Simulation summary

* Si(100)-(2×1), with one F on each dimer atom, one impact of a neutral 75 eV Ar atom, incident along the normal, aimed at a point 0.1 Å from the highest atom, which is F, on a line that passes 0.11 Å from F 1.5 Å above the top and 0.60 Å from Si at the top, slab at 0 K, at the moment of the greatest force on the projectile: r2SCAN molecular dynamics (remark: the slab is thin for this impact; one trajectory, not a mean) depth of the projectile (below the host's highest atom, negative above it) -2.30 Å
* free sheet of graphene, one impact of a neutral 25 eV F atom, perpendicular impact on a slab at 0 K, lateral offsets of 1.10 and 1.11 Å from two uppermost C atoms, depth positive below the highest host atom and negative above: r2SCAN molecular dynamics (remark: one trajectory, not a mean) depth of the projectile (at 35.2 fs) 0.15 Å, depth of the projectile (at 46.2 fs) 0.51 Å, depth of the projectile (at 68.6 fs) 1.70 Å, depth of the projectile (at 77.2 fs) 2.33 Å, depth of the projectile (at 85.9 fs) 2.94 Å, depth of the projectile (at 104.3 fs) 4.19 Å
* β-Si3N4(0001) carrying 6.0 nm⁻² NH2 and 6.0 nm⁻² NH, NH2-to-Cl exchanged at 6.0 nm⁻², one impact of a neutral 25 eV Ar atom, impinging along the normal, aimed 0.1 Å from the highest Si, with the line 1.00 Å from an Cl atom 1.7 Å over the top and 0.10 Å from an Si atom 0.1 Å under the top, surface at 0 K, depths below the host's highest atom (above it negative): r2SCAN molecular dynamics (remark: one trajectory, not a mean) depth of the projectile (at 37.6 fs) -2.20 Å, depth of the projectile (at 49.6 fs) -1.81 Å, depth of the projectile (at 112.5 fs) -2.39 Å, depth of the projectile (at 156 fs) -3.52 Å, depth of the projectile (at 177 fs) -4.10 Å, depth of the projectile (at 214.5 fs) -5.20 Å
* α-cristobalite SiO2(101) surface carrying 4.9 OCH3 per nm², one impact of a neutral 25 eV Ar atom, perpendicular incidence, path missing H (1.9 Å above the top) by 2.00 Å and H (0.6 Å above the top) by 1.51 Å, slab temperature 0 K, depth origin at the host's highest atom, increasing downward: r2SCAN molecular dynamics (remark: one trajectory, not a mean) depth of the projectile (at 37.5 fs) -0.23 Å, depth of the projectile (at 44 fs) 0.41 Å, depth of the projectile (at 66.1 fs) 2.33 Å, depth of the projectile (at 93 fs) 4.27 Å, depth of the projectile (at 103.2 fs) 4.70 Å, depth of the projectile (at 171.6 fs) 3.76 Å